clean (10-10) facet of Ru, reaction [C6H5N]H* + MoO2Cl2 → [C6H5N]MoOCl2(OH)* at a full inhibitor layer of aniline (bound by aniline → C6H6N* + ½ H2; 3.3 per nm²), 0.92 nm² slab cell, gas phase at 10 Pa by transition-state theory on rev-vdW-DF2//r2SCAN+rVV10 (remark: not checked against measurements; an unconfirmed saddle; its electronic state is in doubt; r2SCAN+rVV10's magnetism here may be an artefact; with estimated vibrations) -> log10 of the rate constant of the reaction from the adsorbed state in s⁻¹ (400 °C) 4.2
monoclinic HfO<sub>2</sub>(-111) hydroxylated to 2.3 OH/nm² at terminal sites and 2.3 OH/nm² at bridging sites, reaction O-[C3H9Si]* + Ru(EtCp)2 → O-Ru(EtCp)* + [C3H9Si]EtCp (Ru(EtCp)2 = bis(ethylcyclopentadienyl)ruthenium) at a full inhibitor layer of (dimethylamino)trimethylsilane (bound by SiMe3(NMe2) + H* → SiC3H9* + C2H7N; 3.1 per nm²), less one molecule per cell,, simulation cell cross-section 1.31 nm² by r2SCAN+rVV10 (remark: not checked against measurements; from a constrained structure, not a true saddle; the reference layer relaxed to a lower form) -> transition-state energy (relative to the separated reactants) 3.93 eV, activation barrier (from the adsorbed state) 4.63 eV
clean (111) facet of Cu, reaction Mo(PhEt)2 → MoC8H10* + C8H10* (Mo(PhEt)2 = bis(ethylbenzene)molybdenum), simulation cell cross-section 1.48 nm² by r2SCAN+rVV10 (remark: the saddle may be that of another motion) -> Mo-C distance at the transition state (a bond that the reaction breaks) 3.05 Å, lower bound on the transition state's imaginary frequency 94 cm-1
bare TiN(100), H2 adsorbed on a full inhibitor layer of trimethoxy(phenyl)silane (bound by SiPh(OMe)3 → SiC8H11O2* + CH3O*; 1.1 per nm²), 1.78 nm² cell by r2SCAN+rVV10 -> shortest distance from the molecule's H to the surface's Ti 2.18 Å, net Bader charge of the adsorbed molecule -0.02 e
OH-terminated amorphous SiO<sub>2</sub> (4.1 OH nm⁻²), reaction AlH3(NMe3) → AlH3* + NMe3 (AlH3(NMe3) = trihydrido(trimethylamine)aluminium), 1.45 nm² slab cell, gas phase at 10 Pa by transition-state theory on ωB97M-V//r2SCAN+rVV10 (remark: r2SCAN+rVV10 missed its lab check on sticking probabilities; one patch of a glass that a learned potential made; the saddle may be that of another motion; the slab has a lower form) -> log10 of the rate constant of the reaction from the adsorbed state in s⁻¹ (250 °C) 5.1
Al<sub>2</sub>O<sub>3</sub> (amorphous, 7.2 surface F per nm²), tetrakis(dimethylamido)hafnium adsorbed on a full inhibitor layer of aniline (bound by aniline → aniline*; 0.9 per nm²), simulation cell cross-section 1.11 nm² by ωB97M-V//r2SCAN+rVV10 (remark: not checked against measurements; one patch of a glass that a learned potential made; the slab has a lower form) -> molecular adsorption energy (negative if bound) -1.76 eV
amorphous WO3 with 4.1 OH per nm² (a model of tungsten's native oxide), reaction Mo(PhEt)2 → C16H19Mo* + H* (by C-H scission; Mo(PhEt)2 = bis(ethylbenzene)molybdenum), 1.46 nm² cell by r2SCAN+rVV10 (remark: one patch of a glass that a learned potential made) -> lower bound on the transition state's imaginary frequency 355 cm-1
Si(100)-(2×1):Cl with one Cl per dimer atom, reaction Cl* + Hf(NEtMe)4 → NEtMe* + HfCl(NEtMe)3 (Hf(NEtMe)4 = tetrakis(ethylmethylamido)hafnium), simulation cell cross-section 1.18 nm² by optB88-vdW//r2SCAN+rVV10 (remark: r2SCAN+rVV10 missed its lab check on barriers; a lower path may exist; an electron probably moves on adsorption; crowded by its periodic images) -> activation barrier (from the adsorbed state) 1.30 eV
bare W(110), HfI4 adsorbed on a full inhibitor layer of aniline (bound by aniline → C6H6N* + ½ H2; 2.7 per nm²), 1.48 nm² cell by transition-state theory on optB88-vdW//r2SCAN+rVV10 (remark: not checked against measurements; with estimated vibrations) -> Arrhenius activation energy of molecular desorption (250 °C) 0.98 eV, log10 of the rate constant of molecular desorption in s⁻¹ (150 °C) 7.2, log10 of the rate constant of molecular desorption in s⁻¹ (250 °C) 9.4, log10 of the rate constant of molecular desorption in s⁻¹ (350 °C) 10.9
non-crystalline RuO<sub>2</sub> skin on Ru(0001) carrying 3.8 OH groups per nm² (native oxide of ruthenium, modelled), bis(cyclopentadienyl)dimethylhafnium adsorbed, simulation cell cross-section 1.57 nm² by rev-vdW-DF2//r2SCAN+rVV10 (remark: not checked against measurements; a lower, reacted state exists; its electronic state is in doubt; one patch of a glass that a learned potential made) -> molecular adsorption energy (negative if bound) -1.30 eV